C₆H₈B₂O₄ (P1̄, No. 2) was studied in r²SCAN+D4, where its electron effective mass equals 1.74 electron masses.
SnAt₂ (P6₃mc, No. 186) was studied in DFT-LDA, where its electron effective mass equals 0.18 electron masses.
Within HLE17, BaCdNH (P63mc) is found to have an electron effective mass of 0.31 electron masses.
beryllium peroxide (Pa3̄, No. 205) was studied in r2SCAN meta-GGA, where its electron effective mass equals 1.74 electron masses.
SnPt₂Se₆ (C2/m, No. 12) was studied in r²SCAN+rVV10, where its electron effective mass equals 0.41 electron masses.
N2O (Pnma) (at 4 GPa) was studied in rev-vdW-DF2, where its electron effective mass equals 1.85 electron masses.
Ca4Bi2O (I4/mmm) (+1.2% shear strain between [001] and [100]) was studied in HLE16, where its electron effective mass equals 0.30 electron masses.
TeCl (P1̄, No. 2) was studied in DFT-LDA, where its electron effective mass equals 0.29 electron masses.
Within r2SCAN meta-GGA, MnCoF6 (R-3) is found to have an electron effective mass of 4.35 electron masses.
cubic BaZrO3 (Pm-3m) (-2% biaxial strain in the (110) plane) was studied in vdW-DF-C09, where its electron effective mass equals 0.46 electron masses.
Within GGA-PBEsol, CsNaGeF₆ (P312, No. 149) is found to have an electron effective mass of 0.65 electron masses.
Within EV93, LiVRhTl (F4̄3m, No. 216) is found to have an electron effective mass of 0.69 electron masses.
Cs₃Rb₂CuSbP (R3m, No. 160) was studied in revTPSS, where its electron effective mass equals 0.22 electron masses.
Within HSE06+D3, C₁₀H₁₀Fe (P2₁/c, No. 14) (pressurized to 2 GPa) (remark: doubtful) is found to have an electron effective mass of 4.38 electron masses.
BiAlO₃ (R3c, No. 161) (keeping the BiFeO₃ lattice) was studied in GGA-PBEsol (remark: doubtful), where its electron effective mass equals 0.42 electron masses.
Within rVV10, KLiPb2S3 (Cm) is found to have an electron effective mass of 0.62 electron masses.
Within r²SCAN+rVV10, Cd₄AtI₇ (Cm, No. 8) (remark: doubtful) is found to have an electron effective mass of 0.43 electron masses.
Within rVV10, C₂₃H₁₂F₃NO₆Te₄ (P1̄, No. 2) (remark: doubtful) is found to have an electron effective mass of 4.46 electron masses.
Within GGA-PBEsol, Sc₃Y₂Ga₂N₇ (R3m, No. 160) (keeping the Sc₃In₂Ga₂N₇ lattice) (remark: doubtful: the gap is so narrow that the bands may be inverted) is found to have an electron effective mass of 0.31 electron masses.
Within HSE06+D3, C₁₀H₈I₂N₂Pt (C2/c, No. 15) (pressurized to 1.5 GPa) (remark: doubtful) is found to have an electron effective mass of 2.27 electron masses.
Within rVV10, C₅H₆IN₃O₂ (P2₁2₁2₁, No. 19) (pressurized to 0.5 GPa) is found to have an electron effective mass of 5.23 electron masses.
Within r2SCAN meta-GGA, Na4Au2I5Cl (C2/m) (remark: doubtful) is found to have an electron effective mass of 0.31 electron masses.
CsAuSe2 (P4/mbm) was studied in r2SCAN meta-GGA, where its electron effective mass equals 0.56 electron masses.
Be₂Mg₃Se₂Te₃ (R3m, No. 160) (keeping the Be₂Cd₃Se₂Te₃ lattice) was studied in MGGAC, where its electron effective mass equals 0.30 electron masses.
Within r2SCAN meta-GGA, NaZn₂AlSe₄ (I4̄2m, No. 121) is found to have an electron effective mass of 0.17 electron masses.
Within DFT-LDA, C₁₂H₁₆CdN₂S₈ (C2/m, No. 12) (biaxially strained by -1.6% in the (010) plane) is found to have an electron effective mass of 1.48 electron masses.
Ca₃SiN₃ (R3̄, No. 148) was studied in SCAN, where its electron effective mass equals 1.53 electron masses.
BeSc₂SiN₄ (I4̄2m, No. 121) (keeping the BeAl₂SiN₄ lattice) was studied in mBJ, where its electron effective mass equals 0.53 electron masses.
Mg₂BeCd₂HgS₆ (Pm, No. 6) was studied in r2SCAN meta-GGA, where its electron effective mass equals 0.23 electron masses.
C₆BrI₂N₃O₆ (C2, No. 5) was studied in HSE06+D3(BJ), where its electron effective mass equals 3.21 electron masses.
Within mTASK, Lu2C3N6 (C2/m) is found to have an electron effective mass of 0.79 electron masses.
C₆H₅FN₂ (P1̄, No. 2) (pressurized to 3 GPa) was studied in r²SCAN+D3(BJ) (remark: doubtful), where its electron effective mass equals 4.55 electron masses.